Computed values

With r²SCAN, we obtain for MgFe$_{4}$P$_{12}$ (magnesium iron phosphide) (Im$\bar{3}$, #204) an imaginary part of the interband dielectric function at 0.5 eV of 28, an imaginary part of the interband dielectric function at 0.75 eV of 14, an imaginary part of the interband dielectric function at 1 eV of 7.2, an imaginary part of the interband dielectric function at 1.25 eV of 5.4, an imaginary part of the interband dielectric function at 1.5 eV of 6.0 and an imaginary part of the interband dielectric function at 2 eV of 8.6.